Simulation summary

According to r2SCAN on r2SCAN+rVV10 geometries, a surface Ti atom (bonded to 12 Ti, and to Hf of the adsorbate; 0.6 Å below the adsorbate-free surface's top heavy atom) beside reacted HfCl4 (split into Cl2Hf (on Ti) and 2 × Cl (on Ti)) on bare Ti(0001) slab (surface coverage 0.84 nm⁻²) (remark: other products may be lower) has a net Bader charge of the titanium atom in the ground state of -0.20 e and a final-state Bader charge of Ti, including the core-hole charge of -0.96 e.
At the DFT (r2SCAN) level, a substitutional Tc impurity at the Ti site in rutile TiO₂ (charge +3, atom: Ti with 6 O at 1.83 to 2.14 Å, 3.6 Å from the defect) shows a net Bader charge on Ti in the ground state of 2.33 e and a defect-induced change in the Bader charge on titanium of -0.01 e.
According to DFT (r2SCAN), a Ti atom (bonded to 1 O at 2.08 Å, 1 C at 2.10 Å and 4 Al at 2.73 to 3.08 Å; bonded to the added O; 1.8 Å into the electrode from the electrode's outer plane) at O on C's site (2.0 Å into the electrode from the electrode's outer plane) in a stack of HfO₂ (amorphous) contacted on both sides by Ti₃AlC(001) (remark: one small model of the interface; the stack's own moments are left out) has a ground-state net Bader charge on the titanium atom of 1.07 e.
According to DFT (r2SCAN), interstitial Ti diffusion in ZrSi₂ (space group Cmcm, No. 63) (with b the longest axis and c the shortest) has a net Bader charge of the Ti atom in the transition state of 0.99 e, a μ(Ti) at the transition state of 0 Bohr magnetons, a defect relaxation volume in the saddle-point configuration of 19.1 Å^3, a minimum Ti-Si distance at the transition state of 2.42 Å and a minimum Ti-Zr distance at the transition state of 2.68 Å.
At the r2SCAN on r2SCAN+rVV10 geometries level, a surface Ti atom (bonded to 5 N, and to Cl of the adsorbate; level with the adsorbate-free surface's top heavy atom; one of 5 alike) beside reacted WCl6 (split into Cl4W (on N and Ti) and 2 × Cl (on Ti)) on bare TiN(100) (coverage 0.86 per nm²) (remark: other products may be lower) shows a net Bader charge of the titanium atom in the ground state of 1.86 e, a final-state Bader charge of Ti, including the core-hole charge of 1.48 e and a spread of the Ti 2p3/2 initial-state shifts across like atoms (highest minus lowest) of 0.49 eV.
According to r2SCAN on r2SCAN+rVV10 geometries, a Ti atom (in Cl3Ti; bonded to 3 Cl, and to 3 O of the surface) of the adsorbed product of the step O-H* + TiCl4 → O-TiCl3* + HCl on hydroxylated MgO(111) substrate with 13.1 × 10¹⁴ bridging OH groups/cm² (surface coverage 1.09 nm⁻²) (remark: the product may have lower forms) has a net Bader charge of the titanium atom in the ground state of 2.16 e.
According to DFT (r2SCAN), Ti diffusion by exchange with a vacancy in ScAl (space group Pm3̄m, No. 221) (replacing scandium, with a scandium-site vacancy as its partner) has a net Bader charge of the Ti atom in the transition state of 0.70 e, a μ(Ti) at the transition state of 0.92 Bohr magnetons, a defect relaxation volume in the saddle-point configuration of -7.2 Å^3 and a minimum Ti-Al distance at the transition state of 2.61 Å.
According to DFT (r2SCAN), an excess Ti atom in non-crystalline Si₂N₂O (in the +2 charge state, mean over the most stable site of each cell) (remark: a learned potential made the glass; the guest binds to a flaw of the glass in some cells) has a Ti Bader charge of 1.88 e and a net spin moment of 0.7 Bohr magnetons.
At the DFT (r2SCAN) level, Ti on Os's site in OsAl (space group Pm-3m) shows a net Bader charge of titanium of 1.26 e, a local magnetic moment on Ti of 0 Bohr magnetons, an Ω_rel of 4.4 Å^3, a closest Ti-Al contact of 2.71 Å and a closest Ti-Os contact of 2.91 Å.
According to DFT (r2SCAN), interstitial Ti diffusion in Ta₅N₆ (space group P6₃/mcm, No. 193) has a net atomic charge of Ti from Bader analysis, lowest-energy state of 1.74 e, a m_Ti, lowest-energy state of 0 Bohr magnetons, a relaxation volume in the lowest-energy state of 4.5 Å^3 and a shortest Ti–N interatomic distance in the most stable configuration of 2.14 Å.
According to DFT (r2SCAN), Ti on Ir's site in IrAl (space group Pm-3m) has a net Bader charge of titanium of 0.78 e, a local magnetic moment on Ti of 1.57 Bohr magnetons, an Ω_rel of 3.6 Å^3, a closest Ti-Al contact of 2.62 Å and a closest Ti-Ir contact of 3.00 Å.
At the r2SCAN on r2SCAN+rVV10 geometries level, a Ti atom (bonded to 4 I, and to O and 2 Ir of the surface) of intact adsorbed TiI4 on Ir(111)-(2×2) with 0.25 ML of O in fcc sites (surface coverage 0.98 nm⁻²) (remark: at best metastable, as a reacted form is lower; a bond of the surface opens) shows a net Bader charge of the titanium atom in the ground state of 1.74 e, a final-state Bader charge of Ti, including the core-hole charge of 1.39 e and a ΔN_Bader of the adsorbate (core-hole state minus ground state, overestimates charge transfer) of 1.18.
At the DFT (r2SCAN) level, a substitutional Ti impurity at the La site in hexagonal La₂O₃ (space group P3̄m1, No. 164) (charge -1, atom: Ti with 4 O at 1.94 to 2.02 Å, part of the defect) (remark: the ground state's spin is unsure) shows a net Bader charge on Ti in the ground state of 1.51 e.